interstitial H near the interface of amorphous HfO2 on amorphous InGa3Zn2O8, 1.4 Å into the amorphous InGa3Zn2O8 from interface 1, bonded to 1 O at charge +1, bonded to 1 In + 1 Zn at charge -1 by TASK (remark: one site in one model; shallow levels aren't counted) → thermodynamically stable charge state for all Fermi levels in the gap of amorphous InGa$_3$Zn$_2$O$_8$ 1 e